Computed values

HSE06 on r2SCAN geometries predicts that an O atom (bonded to 1 In, 1 Ga and 2 Zn; 3.04 Å from the defect) at an O vacancy with one H 3.6 Å away (charge -1; as H on metal; the missing O was bonded to 1 In, 2 Ga and 1 Zn; the metals nearest to the vacant site are Ga at 1.3 Å, In at 1.7 Å, Zn at 2.7 Å, Ga at 3.1 Å and Zn at 3.3 Å) in a-InGaZnO (In:Ga:Zn = 2:1:3) (remark: such values missed their lab check; a learned potential made the glass; metals trap two of the electrons, and in HSE06 such forms are almost never as stable as charge +1; the sign means little, as η is near 1) has a ¹⁷O quadrupolar coupling constant C_Q of -3.03 MHz. PBEsol ΔSCF on HSE06 geometries gives an O atom (bonded to 3 Al at 1.74 to 1.89 Å; 2.5 Å from the defect's centre; 5.1 Å into the amorphous Al2O3 from the interface) at an O vacancy (charge 0; 5.2 Å into the amorphous Al2O3 from the interface) in a stack of bilayer of a-Al2O3 on top of a-InGa3Zn2O8 (remark: atoms' shifts narrowly missed their lab check; one small model of the interface) a core-level shift (CLS) of O 1s from its mean binding energy inside the pristine (defect-free) amorphous Al2O3 of -0.69 eV, an O 1s core-level shift in the initial-state approximation, relative to the average for atoms inside the amorphous Al2O3 in the absence of the defect of -0.40 eV and a core-hole screening part of the oxygen 1s XPS peak shift from the mean position inside the defect-free amorphous Al2O3 layer of -0.29 eV.